Computed values

substitutional Ti on Si sites at the (131) twin boundary of C54-TiSi2, one antisite atom per 0.73 nm², with a the shortest axis and c the longest by r2SCAN (remark: not checked against measurements) => E_seg,min (from a substitutional site in bulk TiSi2, negative if bound) -0.99 eV